Calculated properties

Q: What does DFT (LDA) give for Mn₂CoIrNi₅ intermetallic in Cm (remark: doubtful: it includes the strain energy of another functional's geometry)?
A: The energy of mixing from Mn2Co2Ni5 and Mn2Ir2Ni5 in the C2/m structure is 13.28 meV/atom.